Simulation summary

Crystal, Symmetry, Case, Functional, Remark, Result
free pair of neutral phosphorus and potassium atoms, -, "most stable electronic state found, E = 0 for the dissociated atoms", scalar-relativistic Hartree-Fock, not checked against measurements, interaction energy (1.6 Å apart) 9.915 eV; interaction energy (1.8 Å apart) 6.002 eV; interaction energy (2 Å apart) 3.889 eV; interaction energy (2.2 Å apart) 1.895 eV; interaction energy (2.4 Å apart) 0.790 eV; interaction energy (2.6 Å apart) 0.243 eV
clean copper (111) surface, -, "(cyclopentadienyl)tris(dimethylamido)hafnium adsorbed on a full inhibitor layer of butyl(dimethylamino)dimethylsilane (bound by SiMe2(nBu)(NMe2) → SiC8H20N* + ½ H2; 1.3 per nm²), less one molecule per cell,, in-plane cell area 1.48 nm²", transition-state theory on optB88-vdW//r2SCAN+rVV10, not checked against measurements; with estimated vibrations, Arrhenius activation energy of molecular desorption (250 °C) 1.29 eV; log10 of the rate constant of molecular desorption in s⁻¹ (150 °C) 3.7; log10 of the rate constant of molecular desorption in s⁻¹ (250 °C) 6.6; log10 of the rate constant of molecular desorption in s⁻¹ (350 °C) 8.6
gaseous AlMe(hfac)⁺, -, "singlet, cation of: (hexafluoroacetylacetonato)(methyl)aluminium", ωB97X-D3(BJ), -, zero-point energy 2.878 eV
K adatom on a free-standing 1H-MoS₂ monolayer with a nearest-neighbour S divacancy in the top layer, -, adsorbed state for incidence from below, r2SCAN+rVV10, -, Bader charge of K 0.90 e; Hirshfeld moment of K 0.00 μB; net spin moment 1 μB; shortest K-S distance 3.08 Å
zinc-blende InP, F-43m, "Sn migration by the interstitial mechanism, path: the lowest for long-range travel, charge +2", DFT (r2SCAN), a rival form or path lies close; this method missed its lab check, lowest principal value of the saddle's elastic dipole less the ground state's orientation average (positive if it expands the crystal) -6.4 eV; middle principal value of the saddle's elastic dipole less the ground state's orientation average (positive if it expands the crystal) -4.5 eV; highest principal value of the saddle's elastic dipole less the ground state's orientation average (positive if it expands the crystal) 9.9 eV
gas-phase dissociative electron attachment e⁻ + SnCl2(PMe3) → SnCl(PMe3)⁻ (as loosely held pieces) + Cl, -, -, B2GP-PLYP-D3(BJ)//ωB97X-D3(BJ), not checked against measurements; a ground state's spin is unsure, thermochemical threshold energy at 0 K 3.50 eV
amorphous HfO₂ surface with an OH density of 6.7 nm⁻², -, "reaction [CH3O3S]* + Hf(NMe2)4 → NMe2* + [CH3O3S]Hf(NMe2)3* (Hf(NMe2)4 = tetrakis(dimethylamido)hafnium) at a full inhibitor layer of methanesulfonic acid (bound by MeSO3H + OH* → CH3SO3* + H2O; 4.2 per nm²), in-plane cell area 1.19 nm²", optB88-vdW//r2SCAN+rVV10, "not checked against measurements; from a constrained structure, not a true saddle; one patch of a glass that a learned potential made; the constraint may raise the top", transition-state energy (relative to the separated reactants) 0.83 eV; activation barrier (from the adsorbed state) 1.89 eV
polar orthorhombic (Pca21) Hf0.5Zr0.5O2 with Si on 3.12% of the cation sites and uncompensated vacancies on 3.12% of the O sites, -, "stress-free, one quasi-random Zr16Hf15SiO62 cell, single domain, axis 1 the long one and 3 along the polarization as counted from fluorite", DFT (LDA), not checked against measurements, elastic constant C44 85 GPa; elastic constant C55 93 GPa; elastic constant C66 113 GPa
adsorbate-free Ru(0001), -, "C atom (in C2H6NSi; bonded to 3 H and N; one of 2 alike) of reacted SiH3(NMe2) (split into C2H6NSi (on Ru) and 3 × H (on Ru)), coverage 0.99 × 10¹⁴ cm⁻²", r2SCAN on r2SCAN+rVV10 geometries, "other products may be lower; the hole is probably overscreened in this small cell; a charge-transfer final state, so the main line may lie higher", "Bader charge of C (with the core hole, counting its charge) -0.73 e; adsorbate's gain of Bader electrons with the core hole (which overstates the charge transfer) 0.56"
"SiO₂(0001) (α-quartz, 9.7 geminal SiOH/nm²)", -, "ordered monolayer of the silanetriol C10H7F17O3Si (O-H* + R-Si(OH)3 → O-Si(OH)2R* + H2O, R = 1H,1H,2H,2H-perfluorodecyl), surface density 3.25 molecules per nm², 2 in each cell", rev-vdW-DF2, not checked against measurements; the silanes aren't cross-linked, "reaction energy per molecule (from the uncoated surface and the gas, negative if favourable) -0.78 eV; reaction energy per area (from the uncoated surface and the gas, negative if favourable) -2.5 eV/nm²"
dinickel silicide, No. 62, aluminum at the silicon position, RPBE + defect scattering theory, not checked against measurements, residual resistivity in the dilute limit (averaged over directions) 2.78 μΩ cm per at.%
N dangling bond (backed by two Si and one Ga) near the interface of Si₃N₄ on the polar faces of GaN, -, "1.4 Å into the amorphous Si3N4 from interface 1, the Ga face, (0001), of GaN against Si3N4, Fermi level at the VBM of GaN, against H2 molecules", HISS, one site in one model; not checked against measurements, formation energy from the H-passivated site (charge 0) 2.81 eV; formation energy from the H-passivated site (charge -1) 3.78 eV
carbon diffusion along the coincidence-site-lattice interface between rhodium (111) and nitrogen-terminated TiN(111), -, "lattices matched 16:13 by surface cells, in-plane rotation 13.9°, TiN lattice strained to fit by -0.4% and -0.4%", DFT (PBEsol), the same calculation in r2SCAN missed its lab check; an idealized interface, segregation energy from its most stable site in bulk Rh (negative if bound) -0.10 eV
gaseous CHFCl, -, name: chlorofluoromethyl radical, binary-encounter-Bethe (BEB) theory on Hartree-Fock orbitals with an ωB97M-V threshold, not checked against measurements, electron energy at the peak of the ionization cross section 86 eV
a free-standing (01-11) film of 6 cation layers cut from hexagonal (P-3m1) La2O3, -, "indexed on a 3.9 × 3.9 × 6.1 Å cell, bare", HSE06 on r2SCAN+rVV10 geometries, this method missed its lab check; the k-mesh can miss a band edge, "ionisation energy (from the bulk band edge, mean of both faces) 5.87 eV"
gas-phase dissociation GaMe(OH2)⁺ → GaMe + H2O⁺, -, -, ωB97M-V//ωB97X-D3(BJ), not checked against measurements, dissociation energy at 0 K 5.70 eV